{"formula": "orthorhombic MgMo2O5", "sg": "Cmcm", "xc": "r²SCAN+U", "net magnetic moment [μB per atom]": 0.00}
{"formula": "hexagonal Sc6ZnTe2", "sg": "P-62m", "xc": "r²SCAN+rVV10", "volume [Å³ per atom]": 22.1}
{"formula": "Hf2VFeAl2", "sg": "Amm2", "xc": "r2SCAN", "shear modulus [GPa]": 79, "Young's modulus [GPa]": 197}
{"formula": "triclinic Sr4Sn4O11", "sg": "P1", "xc": "r2SCAN", "density [g/cm³]": 6.17, "energy above competing phases [meV/atom]": 75, "cohesive energy [eV/atom]": 5.05}
{"formula": "orthorhombic La3ZnO", "sg": "Imma", "xc": "r2SCAN", "density [g/cm³]": 6.56, "energy above competing phases [meV/atom]": 16, "cohesive energy [eV/atom]": 4.58, "states at Fermi level [per eV per atom]": 0.64}
{"formula": "triclinic BiNiVO5", "sg": "P-1", "xc": "r²SCAN+U", "density [g/cm³]": 6.18, "energy above competing phases [meV/atom]": -4}
{"formula": "tetragonal Ba3Ta2O7", "sg": "I4/mmm", "xc": "r²SCAN+rVV10", "volume [Å³ per atom]": 14.9}
{"formula": "rhombohedral Sr3Ga2O6", "sg": "R3c", "xc": "the study of doping limits (r²SCAN, against HSE06's band edges)", "p-type doping limit above the valence-band top [eV]": 1.86}